Simulation summary

Compound & Symmetry & Method & Average volume per atom [Å3/atom] \\
\hline
GaMnRh2 & Fm-3m, no. 225 & MACE-MPA-0 (machine-learned potential) & 14.0 \\